Calculated properties

Q: What does RPA@r2SCAN give for HfScTi2P2 [P4mm]?
A: The E_mix (ref. ScTiP and HfTiP, both P4/nmm) is -4.255 meV atom⁻¹.